Computed values

* Al3Ni2Pt (space group P4/mmm): r2SCAN+SOC electronic DOS in a window of about ±0.4 eV centered on the Fermi energy 0.392 states/eV per atom
* Ta5GaB2 (space group Fmmm), C substituting for B, 1 in 8: r2SCAN electronic DOS in a window of about ±0.4 eV centered on the Fermi energy 0.401 states/eV per atom
* Pb3La5Se (space group P6_3/mcm), neutral selenium-on-lead antisite (Se(Pb)), periodic cell with 36 atoms: r2SCAN+SOC electronic DOS in a window of about ±0.4 eV centered on the Fermi energy 0.733 states/eV per atom
* TaMoN (space group P4/nmm), Nb substituting for Ta, 1 in 8: HSE06 electronic DOS in a window of about ±0.4 eV centered on the Fermi energy 0.216 states/eV per atom
* AuRh3Y4 (space group P4/mmm), neutral yttrium vacancy (V(Y)) (14-fold site), periodic cell with 32 atoms: mTASK electronic DOS in a window of about ±0.4 eV centered on the Fermi energy 0.495 states/eV per atom
* Mo2WTaSe8 (space group Cm), neutral molybdenum self-interstitial (Mo(i)), periodic cell with 24 atoms: r2SCAN+rVV10 (remark: doubtful: the cells may differ in a second way, such as a distortion that only some of them made, so their differences needn't come from the stated change) electronic DOS in a window of about ±0.4 eV centered on the Fermi energy 0.220 states/eV per atom
* Cu2Ca3O4Br2 (space group I4/mmm), neutral calcium vacancy (V(Ca)) (8-fold site), periodic cell with 33 atoms: HSE06+D3(BJ) electronic DOS in a window of about ±0.4 eV centered on the Fermi energy 0.142 states/eV per atom
* Pd6MnMg (space group I4mm), neutral manganese-on-magnesium antisite (Mn(Mg)), periodic cell with 32 atoms: r2SCAN electronic DOS in a window of about ±0.4 eV centered on the Fermi energy 0.706 states/eV per atom, spin polarization near EF -10.75 %, net magnetic moment of the simulation cell (spin only) 26.14 μB, largest single-site spin moment (m_max) 4.312 μB
* Sc5Si2Sb (space group Fmmm), niobium incorporated on the scandium sublattice (Nb(Sc)) (9-fold site), 1 in every 20 substituted: HSE03 electronic DOS in a window of about ±0.4 eV centered on the Fermi energy 0.865 states/eV per atom
* L12 InPt3 (space group Pm-3m), arsenic incorporated on the indium sublattice (As(In)), 12.5% As substitution: r2SCAN electronic DOS in a window of about ±0.4 eV centered on the Fermi energy 0.614 states/eV per atom
* Sn3Ge7Si2 (space group Cm), aluminum incorporated on the germanium sublattice (Al(Ge)) (site 3 of 7), 1 in every 21 substituted: PBEsol electronic DOS in a window of about ±0.4 eV centered on the Fermi energy 0.124 states/eV per atom
* VTi2HfN4 (space group P4mm): MS-B86bl electronic DOS in a window of about ±0.4 eV centered on the Fermi energy 0.521 states/eV per atom